Calculated properties

CsCl-type PdLi [Pm-3m]; derived from the RPA on formation and cohesion (on PBEsol's orbitals); RPA formation energy per Li atom: -0.78 eV